compound & space group & system & functional & remark & orientationally averaged effective hole mass (harmonic average) [m₀] \\
\hline
ZrHfSiO$_6$ & P3m1 & - & r²SCAN & doubtful & 1.418 \\
CSe$_2$ (carbon diselenide) & P4$_2$/mnm & under 2 GPa pressure & r²SCAN+rVV10 & doubtful & 0.587 \\